Computed values

| formula | symmetry | system | functional | result |
|---|---|---|---|---|
| Hf2BTe | R-3m | - | WC | density of states N(E) averaged over approximately EF ± 0.2 eV 0.423 states/eV per atom; average electron speed at the Fermi level 5.145 10⁵ m/s |
| PtAu3 | P4/mmm | - | PBEsol | density of states N(E) averaged over approximately EF ± 0.2 eV 0.403 states/eV per atom; average electron speed at the Fermi level 8.125 10⁵ m/s; intraband plasma frequency ωp (isotropic average) 6.981 eV; intraband plasma frequency ωp (E ∥ ab) 7.002 eV; ħω_p,c 6.937 eV; ρ0λ averaged over transport directions 8.995 10⁻¹⁶ Ω m² |
| Ba4GeP | P4/mmm | - | PBEsol | density of states N(E) averaged over approximately EF ± 0.2 eV 0.742 states/eV per atom; Hill shear modulus 9.92 GPa; Hill Young's modulus EH 26.54 GPa; second-order elastic constant C11 41.09 GPa; second-order elastic constant C12 26.96 GPa; second-order elastic constant C13 13.50 GPa |
| Zr4Si2CN | P-3m1 | -2.25% biaxial (0001) strain at constant perpendicular cell length | LDA | density of states N(E) averaged over approximately EF ± 0.2 eV 0.325 states/eV per atom; energy difference ΔE with respect to the unstrained lattice 19.59 meV per atom; ⟨σ∥⟩ (tension positive) -9.715 GPa |
| MnFe2Si | Fm-3m | +1.5% uniaxial strain along [001] | PBEsol | density of states N(E) averaged over approximately EF ± 0.2 eV 0.957 states/eV per atom; average electron speed at the Fermi level 1.360 10⁵ m/s; spin polarisation in the vicinity of the Fermi level 97.81 %; largest single-site spin moment (m_max) 2.401 μ_B; energy difference ΔE with respect to the unstrained lattice 0.030 meV per atom; tension-positive uniaxial stress 0.629 GPa |
| CoNiSn4 | R-3m | - | LDA | density of states N(E) averaged over approximately EF ± 0.2 eV 0.435 states/eV per atom |
| Pd2Zn3 | R-3m | - | HISS | density of states N(E) averaged over approximately EF ± 0.2 eV 0.147 states/eV per atom |
| FeCr2S4 | C2/m | at 3 GPa | PBEsol | density of states N(E) averaged over approximately EF ± 0.2 eV 0.622 states/eV per atom |
| TaRhAu2 | P4/mmm | - | PBEsol | density of states N(E) averaged over approximately EF ± 0.2 eV 1.166 states/eV per atom; average electron speed at the Fermi level 2.637 10⁵ m/s; Hill shear modulus 52.99 GPa; Hill Young's modulus EH 147.6 GPa; second-order elastic constant C11 317.8 GPa; second-order elastic constant C12 158.4 GPa |
| Ta2Mo3 | I4/mmm | in the W2Mo3 lattice | PBEsol | density of states N(E) averaged over approximately EF ± 0.2 eV 0.507 states/eV per atom; intraband plasma frequency ωp (isotropic average) 7.517 eV; intraband plasma frequency ωp (E ∥ ab) 7.765 eV; ħω_p,c 6.994 eV; ρ0λ averaged over transport directions 7.532 10⁻¹⁶ Ω m²; ρλ figure of merit for basal-plane transport 7.023 10⁻¹⁶ Ω m² |
| ZrPt2Se4Te2 | P-3m1 | - | LDA (VWN) | density of states N(E) averaged over approximately EF ± 0.2 eV 0.302 states/eV per atom |
| MgPd2Ag | P4/mmm | - | HSE06 | density of states N(E) averaged over approximately EF ± 0.2 eV 0.160 states/eV per atom; average electron speed at the Fermi level 10.56 10⁵ m/s |
| TaZrMo2P4 | Pmm2 | - | r2SCAN | density of states N(E) averaged over approximately EF ± 0.2 eV 0.344 states/eV per atom |
| Mo3Au2 | I4/mmm | - | WC | density of states N(E) averaged over approximately EF ± 0.2 eV 0.734 states/eV per atom |
| HfZrCN | Pmn2_1 | in the HfMoCN lattice | r²SCAN+D3(BJ) | density of states N(E) averaged over approximately EF ± 0.2 eV 0.226 states/eV per atom |
| Cd2SnSiBi4 | I-4 | - | vdW-DF-C09 | density of states N(E) averaged over approximately EF ± 0.2 eV 0.084 states/eV per atom |